{"compound": "CH₃C(CH₂)NC(CH₂)NC(CH₃)CH₃ adsorbed on Al/Cu-terminated η2-CuAl(001) (axes b < c < a)", "method": "rev-vdW-DF2", "remark": "this method missed its lab check", "E_form (ref. CH₄(g), NH₃(g), H₂(g)) [eV]": 6.54}
{"compound": "CHOH adsorbed on the (101̄5) surface of Ru precovered with 1.2 chd per nm²", "system": "1.69 nm² cell, chd: 1,3-cyclohexadiene", "method": "rev-vdW-DF2", "remark": "this method missed its lab check on clean surfaces", "E_form (ref. CH₄(g), H₂O(g), H₂(g)) [eV]": 0.81}
{"compound": "adsorbed CHCHCH on Si–Ti-terminated C54-TiSi₂(131) (lattice constants ordered a < b < c)", "method": "r2SCAN+rVV10//rev-vdW-DF2", "remark": "the same calculation in rev-vdW-DF2 missed its lab check", "ΔE_form (ref. CH₄(g) and H₂(g)) [eV]": 2.74}
{"compound": "N atom adsorbed on the Rh(100) surface", "method": "optB88-vdW//rev-vdW-DF2", "remark": "the same calculation in rev-vdW-DF2 missed its lab check", "ΔE_form (ref. NH₃(g) and H₂(g)) [eV]": 0.27}
{"compound": "interstitial molecular O₂ in amorphous indium zinc oxide (In:Zn = 1:3)", "system": "at a site beside a void where it rests at charge 0 as a triplet O2 molecule, with O bonded to Zn at 2.45 Å, In at 2.46 Å, and O bonded to Zn at 2.34 Å, Fermi level at the conduction band minimum, against O2 gas", "method": "r²SCAN", "remark": "a learned potential made the glass; not checked against measurements, and a related check on crystals missed; without dispersion; one site in one model; in a larger cell the conduction band may take its electrons", "E_form, charge state -2 [eV]": 0.22}
{"compound": "NH₂ adsorbed on a (110) molybdenum surface already carrying 1.7 acetylacetonate groups per square nanometer", "system": "1.75 nm² cell, acac: acetylacetonate", "method": "RPBE//rev-vdW-DF2", "remark": "the same calculation in rev-vdW-DF2 missed its lab check on clean surfaces; the search may have missed a lower arrangement of the layer", "ΔE_form (ref. NH₃(g) and H₂(g)) [eV]": -0.62}
{"compound": "SiBrCH₃ on Si-terminated Mo₅Si₃(110)", "method": "r2SCAN+rVV10//rev-vdW-DF2", "remark": "the same calculation in rev-vdW-DF2 missed its lab check", "formation energy referenced to gas-phase CH₄, SiH₄, HBr and H₂ [eV]": -1.74}
{"compound": "Ge vacancy near the SiO₂ interface with fully relaxed (001)-oriented Si₀.₂₅Ge₀.₇₅", "system": "3.3 Å into Si₀.₂₅Ge₀.₇₅ from interface 2, 3 Ge/1 Si-bonded site, EF at VBM(Si₀.₂₅Ge₀.₇₅), Ge reservoir", "method": "HSE", "remark": "one site in one model; not checked against measurements", "E_form(q = +1) [eV]": 3.60, "E_form(q = -3) [eV]": 5.25}
{"compound": "Ni(tmeda)(C2H5)Cl adsorbed on Ni(111)", "system": "tmeda: tetramethylethylenediamine", "method": "rev-vdW-DF2", "remark": "this method missed its lab check; some starts fell apart, so it may be short-lived", "E_f [Ni(s)/CH₄(g)/NH₃(g)/HCl(g)/H₂(g) references] [eV]": 4.97}
{"compound": "an interstitial N2 molecule in amorphous In2O3", "system": "at a site beside a void where it rests at charge 0 as an N2 molecule, with N bonded to no metal, and N bonded to In at 2.53 Å, In at 2.64 Å, Fermi level at the conduction band minimum, against N2 gas", "method": "HISS", "remark": "a learned potential made the glass; not checked against measurements; without dispersion; one site in one model; includes a lasting rearrangement of the glass", "E_form, charge state 0 [eV]": 1.39}
{"compound": "substitutional N on an O site near the amorphous Al₂O₃/amorphous InGa₃Zn₂O₈ interface", "system": "1.8 Å into the amorphous Al2O3 from interface 1, at a site bonded to 2 Al + 1 Ga, Fermi level at the VBM of amorphous InGa3Zn2O8, against N2 molecules and O2 molecules", "method": "HSE", "remark": "one site in one model; includes a wider rearrangement of the stack; not checked against measurements", "E_form(q = +2) [eV]": 1.04}
{"compound": "a-Ga₂O₃ with interstitial O", "system": "at a site where it rests at charge 0 as a peroxide ion, with O bonded to Ga at 1.93 Å, Ga at 1.95 Å, and O bonded to Ga at 1.93 Å, Fermi level at the conduction band minimum, against ½O2", "method": "HSE", "remark": "a learned potential made the glass; not checked against measurements, and a related check on crystals missed; one site in one model; includes a lasting rearrangement of the glass", "E_form, charge state -2 [eV]": -2.18}
{"compound": "Zn-for-Si substitution near the interface of a-SiO₂ capping a-InGaZnO₄ (model 2)", "system": "0.9 Å into the amorphous SiO2 from interface 2, at a site bonded to 4 O, Fermi level at the VBM of amorphous InGaZnO4, against hcp Zn and Si", "method": "HISS", "remark": "one site in one model; includes a wider rearrangement of the stack; a hybrid's energy for a metal is a doubtful reference; not checked against measurements", "E_form(q = -1) [eV]": 9.26}
{"compound": "atomic C adsorbed on Si-terminated TaSi2(10-12) precovered with 5.9 O per nm²", "system": "1.53 nm² cell", "method": "r2SCAN+rVV10//rev-vdW-DF2", "remark": "the same calculation in rev-vdW-DF2 missed its lab check on clean surfaces; the surface itself rearranges", "ΔE_form (ref. CH₄(g) and H₂(g)) [eV]": 1.58, "adsorption energy difference from the bare surface (positive if weaker) [eV]": -0.51}
{"compound": "atomic Ni coadsorbed with a pre-existing Cl adlayer (5.2 atoms nm⁻²) on Si-terminated NiSi₂(111)", "system": "1.15 nm² surface supercell", "method": "optB88-vdW//rev-vdW-DF2", "remark": "the same calculation in rev-vdW-DF2 missed its lab check on clean surfaces", "formation energy against Ni(s) [eV]": -0.44, "adsorption energy difference from the bare surface (positive if weaker) [eV]": -0.21}
{"compound": "V_P near the interface of pseudomorphic In₀.₅Ga₀.₅P on GaAs(001)", "system": "0.7 Å into the In0.5Ga0.5P from interface 1, at a site bonded to 3 Ga + 1 In, Fermi level at the VBM of GaAs, against black P", "method": "HSE", "remark": "one site in one model; not converged with the cell's size; not checked against measurements", "E_form(q = -1) [eV]": 3.85, "E_form(q = -2) [eV]": 5.14}
{"compound": "interstitial F in amorphous In-Ga-Zn oxide (In:Ga:Zn = 1:4:1)", "system": "at a site where it rests at charge -1 as a fluoride ion, with F bonded to Ga at 1.83 Å, Zn at 2.46 Å, Fermi level at the conduction band minimum, against ½F2", "method": "HISS", "remark": "a learned potential made the glass; not checked against measurements; one site in one model", "E_form, charge state -1 [eV]": -4.68}
{"compound": "CHCHN on Al-terminated Ni₂Al₃(101̄1)", "method": "optB88-vdW//rev-vdW-DF2", "remark": "the same calculation in rev-vdW-DF2 missed its lab check", "E_form (ref. CH₄(g), NH₃(g), H₂(g)) [eV]": 1.24}
{"compound": "interstitial oxygen in amorphous indium gallium oxide (In:Ga = 3:1)", "system": "site in which it sits as a peroxide ion with charge 0, one O having In neighbours at 2.11, 2.13 Å and the other In at 2.12 Å plus Ga at 2.14 Å, Fermi level at E_CBM, μ_O = ½E_tot(O₂)", "method": "HSE", "remark": "a learned potential made the glass; not checked against measurements, and a related check on crystals missed; a single hole may be bound too weakly; one site in one model; includes a lasting rearrangement of the glass", "E_form, charge state -1 [eV]": 0.51}
{"compound": "a Si vacancy near the interface of Si2N2O on Si(001)", "system": "7.8 Å into the Si from interface 1, at a site bonded to 4 Si, Fermi level at the VBM of Si, against Si", "method": "r²SCAN", "remark": "one site in one model; a nearby site is lower; a lower state of another sort isn't counted; not checked against measurements", "E_form(q = +2) [eV]": 4.10, "E_form(q = +1) [eV]": 3.85, "E_form(q = 0) [eV]": 3.76, "E_form(q = -1) [eV]": 4.27, "E_form(q = -2) [eV]": 5.05}
{"compound": "Al(CH₃)(ads) on RuAl(110) with Al/Ru termination", "method": "rev-vdW-DF2", "remark": "this method missed its lab check", "energy of formation from Al(s), CH₄(g) and H₂(g) [eV]": -0.94}
{"compound": "Cp adsorbed on Al-terminated NiAl(100)", "method": "RPBE//rev-vdW-DF2", "remark": "the same calculation in rev-vdW-DF2 missed its lab check", "ΔE_form (ref. CH₄(g) and H₂(g)) [eV]": 5.27}
{"compound": "CH₂CH₂OH on Ir(111) with 2.9 preadsorbed PF₃ per nm²", "system": "1.03 nm² surface supercell", "method": "RPBE//rev-vdW-DF2", "remark": "the same calculation in rev-vdW-DF2 missed its lab check on clean surfaces", "E_form (ref. CH₄(g), H₂O(g), H₂(g)) [eV]": 2.60, "adsorption energy difference from the bare surface (positive if weaker) [eV]": 0.19}
{"compound": "interstitial oxygen in amorphous indium zinc oxide (In:Zn = 5:1)", "system": "relative to (1/2)O₂ with EF at the CB minimum, site whose relaxed q = 0 state is a peroxy group, bonds in Å: first O to Zn 1.95 and In 2.36, second O to Zn 2.12 and In 2.15", "method": "HISS", "remark": "a learned potential made the glass; not checked against measurements, and a related check on crystals missed; a single hole may be bound too weakly; one site in one model; includes a lasting rearrangement of the glass", "E_form, charge state -1 [eV]": 0.34}
{"compound": "SiH₃SiHSiH₃ adsorbed on the I-precovered (5.6 nm⁻²), Si-terminated (112) surface of tetragonal MoSi₂", "system": "1.24 nm² surface supercell", "method": "RPBE//rev-vdW-DF2", "remark": "the same calculation in rev-vdW-DF2 missed its lab check on clean surfaces; the surface itself rearranges; the layer rearranges into a higher form than its reference, and a lower one may exist; the search may have missed a lower arrangement of the layer", "ΔE_form (ref. SiH₄(g) and H₂(g)) [eV]": 1.64, "adsorption energy difference from the bare surface (positive if weaker) [eV]": 1.91}
{"compound": "near-interface arsenic vacancy at the Al₂O₃/In₀.₅Ga₀.₅As(001) interface with cation termination", "system": "7.9 Å into the In0.5Ga0.5As from interface 1, the upper cation-terminated (001) face of In0.5Ga0.5As against Al2O3, at a site bonded to 2 Ga + 2 In, Fermi level at the VBM of In0.5Ga0.5As, against grey As", "method": "r²SCAN", "remark": "one site in one model; the defect moves or rebonds away from this site; not converged with the cell's size; not checked against measurements", "E_form(q = -3) [eV]": 4.98}
{"compound": "interstitial-type Ga defect near the boundary of non-crystalline HfO₂ on non-crystalline In₃GaZn₂O₈", "system": "2.6 Å into the amorphous In3GaZn2O8 from interface 2, bonded to 4 O at charge +3, Fermi level at the VBM of amorphous In3GaZn2O8, against α-Ga", "method": "HSE", "remark": "one site in one model; includes a wider rearrangement of the stack; a hybrid's energy for a metal is a doubtful reference; not checked against measurements", "E_form(q = +3) [eV]": -7.57}
{"compound": "interstitial-type O defect near the boundary of non-crystalline Al₂O₃ on non-crystalline SiO₂", "system": "2.0 Å deep into amorphous Al₂O₃ (interface 1), Q = +2 bonded to 3 Al, Q = -2 bonded to 4 Al, Fermi level at the valence band maximum of the amorphous Al₂O₃, with respect to O₂ molecules", "method": "HSE", "remark": "one site in one model; includes a wider rearrangement of the stack; not converged with the cell's size; not checked against measurements", "E_form(q = -1) [eV]": 2.60}
{"compound": "V_Ga near the interface of pseudomorphic Al₀.₂₅Ga₀.₇₅N on GaN(0001)", "system": "3.6 Å from interface 1 on the GaN side, GaN (0001) (Ga face) meets Al₀.₂₅Ga₀.₇₅N, 4 N bonded site, EF − E_VBM(GaN) = 0, elemental reference α-Ga", "method": "HISS", "remark": "one site in one model; the defect moves or rebonds away from this site; includes a wider rearrangement of the stack; a hybrid's energy for a metal is a doubtful reference; not checked against measurements", "E_form(q = +4) [eV]": 4.45}
{"compound": "fluorine substituting for oxygen in amorphous indium gallium oxide with In:Ga = 1:1", "system": "O site, pre-defect bonds 1.88/1.90 Å to Ga and 2.18 Å to In, EF = EC, vs. ½F₂ and ½O₂", "method": "r²SCAN", "remark": "a learned potential made the glass; not checked against measurements; one site in one model; a lower form exists; may include the glass's own relaxation; it settled at another place or with other bonds", "E_form, charge state +1 [eV]": -1.05}
{"compound": "CH₃CH(CH₂)CH₃ on nitrogen-covered, Al-terminated θ-CuAl₂(001) (N coverage 8.2 nm⁻²)", "system": "1.46 nm² surface supercell", "method": "rev-vdW-DF2", "remark": "this method missed its lab check on clean surfaces; the surface itself rearranges; the layer rearranges into a higher form than its reference, and a lower one may exist; the layer has a lower arrangement that the search missed; the search may have missed a lower arrangement of the layer; may include a further rebuilding of the surface", "ΔE_form (ref. CH₄(g) and H₂(g)) [eV]": 1.89, "adsorption energy difference from the bare surface (positive if weaker) [eV]": -0.08}
{"compound": "Hf(CH3O)(MeCp)2(CH3)(NH3) adsorbed on Hf/N-terminated HfN(100)", "method": "rev-vdW-DF2", "remark": "this method missed its lab check", "E_f [Hf(s)/CH₄(g)/H₂O(g)/NH₃(g)/H₂(g) references] [eV]": 8.21}